Computed values

At the r2SCAN level, Nb2Mo3Se10 (#8) shows a density of states within about 0.4 eV of the Fermi level of 0.280 states/eV per atom.
According to BEEF-vdW, a neutral Fe antisite on the Co site (FeCo) (next to 1 Co, 4 Fe and 7 Ni) in Fe3Co4Ni5 (#10) (24-atom supercell) has a density of states within about 0.4 eV of the Fermi level of 0.813 states/eV per atom, a spin polarisation near the Fermi level of -52.03 %, a net spin moment of the cell of 35.73 μB and a largest spin moment on one atom of 2.687 μB.